Computed values

r2SCAN+rVV10 gives Np2LiCsSe4 [Cmcm] an avg. Bader vol. (Cs) of 36.1 Å³, an avg. Bader vol. (Li) of 3.5 Å³, an avg. Bader vol. (Np) of 22.8 Å³ and an avg. Bader vol. (Se) of 37.3 Å³.
r2SCAN+rVV10 gives C14N4Cl4F6 [P-1] an E(VB) − E(VB−1) of 0.14 eV.
r²SCAN gives FeRh2Si [I4/mmm] a total magnetic moment per atom of 1.0 μB/atom.
r²SCAN predicts that Ni5As [C2/m] has a stiffness coefficient c44 of 90.0 GPa, a stiffness coefficient c55 of 50.4 GPa, a stiffness coefficient c66 of 87.8 GPa, a stiffness coefficient c15 of 30.1 GPa, a stiffness coefficient c25 of 13.5 GPa and a stiffness coefficient c35 of -29.1 GPa.
r²SCAN predicts that RhRbF4 [I4/mcm] has an average net Bader charge per Rb atom of 0.92 e, an average net Bader charge per Rh atom of 1.70 e and an average net Bader charge per F atom of -0.66 e.
r²SCAN predicts that Al21Rh4 [Cmce] has an atomic volume of 16 A^3/atom.
r²SCAN predicts that Ca2Fe2Co3C4 [Fmmm] has a calcium electric field gradient (Vzz) of -2.76 ×10²¹ V/m², a quadrupole asymmetry parameter for calcium of 0.55, a modulus of the calcium nuclear quadrupole coupling e²Qq/h of 2.73 MHz, a frequency of the uppermost Ca NQR line of 0.566 MHz, an iron electric field gradient (Vzz) of -0.75 ×10²¹ V/m² and a quadrupole asymmetry parameter for iron of 0.31.
r²SCAN predicts that Zn3Mg2Ca [P63/mmc] has an interband ε2 at 3 eV of 6.8 and an interband ε2 at 5 eV of 3.5.
r²SCAN predicts that Ga2CuNiLa [P4/nmm] has an avg. Bader vol. (La) of 21.4 Å³, an avg. Bader vol. (Ni) of 16.8 Å³, an avg. Bader vol. (Cu) of 16.2 Å³ and an avg. Bader vol. (Ga) of 17.4 Å³.
r²SCAN gives Ca2MgAsN [P4/mmm] a modulus of the magnesium nuclear quadrupole coupling e²Qq/h of 28.4 MHz, a frequency of the uppermost Mg NQR line of 8.51 MHz, an arsenic electric field gradient (Vzz) of -11.3 ×10²¹ V/m², a quadrupole asymmetry parameter for arsenic of 0.00, a modulus of the arsenic nuclear quadrupole coupling e²Qq/h of 85.1 MHz and a frequency of the uppermost As NQR line of 42.5 MHz.
r²SCAN gives Y2Ni2Se [R-3m] a density of states at the Fermi level of 0.57 per eV per atom.
r²SCAN gives Sc4Te3Se [Cmmm] a Sc 3d electron count per atom (filled states) of 2.0, an occupied Sc 3d band center relative to the Fermi level of -2.77 eV, a Te 5s electron count per atom (filled states) of 1.7, an occupied Te 5s band center relative to the Fermi level of -12.73 eV, a Te 5p electron count per atom (filled states) of 4.7 and an occupied Te 5p band center relative to the Fermi level of -4.35 eV.